Computed values

orthorhombic BaSrMg2In6 [C222], -4.5% (001) biaxial strain by AM05 → density of electronic states g(E) within roughly 0.2 eV on either side of the Fermi level 0.355 states/eV per atom